Simulation summary

IrPSeS3 (C2/m); r²SCAN+rVV10; CBM effective mass 0.92 mₑ
falottaite (MnC2O4·3H2O); r²SCAN+U+rVV10; CBM effective mass 22.00 mₑ
C18H20N4 (P-1); r²SCAN+rVV10; CBM effective mass 2.70 mₑ
lanthanum tantalate (I41/a); r2SCAN meta-GGA; CBM effective mass 3.40 mₑ
C20H36N4O4P2S4 (P-1); r²SCAN+rVV10; CBM effective mass 1.50 mₑ
Na7O2I3 (Cmmm); r²SCAN+rVV10; CBM effective mass 0.34 mₑ
EuBi3O4Cl4 (Pmm2); r²SCAN+rVV10; CBM effective mass 10.00 mₑ
RbPd2Se3 (P-3m1); r²SCAN+rVV10; CBM effective mass 0.56 mₑ
lithium superoxide (Pbca); r2SCAN meta-GGA; CBM effective mass 4.30 mₑ
NaLiNb2Se4 (P-3m1); r2SCAN meta-GGA; CBM effective mass 0.64 mₑ
MnV2O4 (P21/c); r²SCAN+U; CBM effective mass 14.00 mₑ
Cs2NaPuBr6 (Fm-3m); r²SCAN+rVV10; CBM effective mass 47.00 mₑ
FrTa(AsO4)2 (C2/m); r2SCAN meta-GGA; CBM effective mass 1.10 mₑ
Ga4GeSb2Se (I-42m); r²SCAN+rVV10; CBM effective mass 0.09 mₑ
Cr2VI6 (C2/m); r²SCAN+U+rVV10; CBM effective mass 1.40 mₑ
C8H11N3O4Zn (P-1); r²SCAN+rVV10; CBM effective mass 15.00 mₑ
CaB3O4(OH)3·H2O (P21); r2SCAN meta-GGA; CBM effective mass 0.58 mₑ
LiC3O3N3H3Cl (R3m); r²SCAN+rVV10; CBM effective mass 3.80 mₑ
LiCuRhF6 (C2/c); r2SCAN meta-GGA; CBM effective mass 48.00 mₑ
C8H12O2 (P-1); r²SCAN+rVV10; CBM effective mass 7.20 mₑ
Ni5V2O8(OH)4 (C2/m); r²SCAN+U; CBM effective mass 9.50 mₑ
Sr5Bi3H (I4/mcm); r²SCAN+rVV10; CBM effective mass 0.54 mₑ
Mg3Cr2Si3O12 (Ia-3d); r²SCAN+U; CBM effective mass 42.00 mₑ
Cs2CuVCl6 (P-3m1); r²SCAN+U+rVV10; CBM effective mass 2.50 mₑ
RbTlPbF6 (P312); r2SCAN meta-GGA; CBM effective mass 7.70 mₑ
PTO (P21/m); r2SCAN meta-GGA; CBM effective mass 1.90 mₑ
LaTaN3 (P1); r2SCAN meta-GGA; CBM effective mass 0.91 mₑ
Cd2ScNbO6 (P21/c); r2SCAN meta-GGA; CBM effective mass 0.46 mₑ
Ca2ZnN2 (C2/m); r2SCAN meta-GGA; CBM effective mass 0.31 mₑ
gadolinium vanadate (P4/nbm); r2SCAN meta-GGA; CBM effective mass 1.50 mₑ
Co2P2O7 (P-1); r²SCAN+U; CBM effective mass 29.00 mₑ
Ca6N3H2Br (P-3m1); r2SCAN meta-GGA; CBM effective mass 1.10 mₑ